First-principles data

formula & symmetry & case & method & remark & result \\
\hline
TaNbP2 & Pc, #7 & O substitutional on P (OP) (next to 1 Nb and 5 Ta), 1 in 16 & DFT (LDA) & doubtful: it includes the strain energy of another functional's geometry & substitution energy E_sub -0.55 eV \\
Ta6W5Mo & Immm, #71 & (010) face, 13.6 Å film & HISS & doubtful: it includes the strain energy of another functional's geometry & specific surface energy 3.37 J m-2 \\
Pt5NiCu6 & Immm, #71 & neutral Pt vacancy defect (VPt) (site 3 of 3), 36-atom cell, from the pure elements & hybrid DFT (HSE06) & doubtful: it includes the strain energy of another functional's geometry & E_f 1.57 eV \\
Ta5Rh & P4/mmm & - & DFT (PBEsol) & - & volume per atom 16.9 Å³/atom \\